Computed values

Cr5WOs2S8 in P1
functional: GGA-PBEsol
electronic DOS in a window of about ±0.4 eV centered on the Fermi energy: 0.465 states/eV per atom
VRH shear modulus G: 78.88 GPa
Young's modulus (Voigt–Reuss–Hill average): 206.4 GPa
maximum zone-centre vibrational frequency of the computational cell: 520.8 1/cm
mixing enthalpy with respect to P-1 W3OsS4 and P-1 Cr3OsS4: 0.905 meV per atom
Poisson's ratio ν_H in the Hill approximation: 0.308

Hf4AlC2Se in P-6m2, neutral vacant selenium site, 32 atoms/cell
functional: GGA-PBEsol
electronic DOS in a window of about ±0.4 eV centered on the Fermi energy: 0.288 states/eV per atom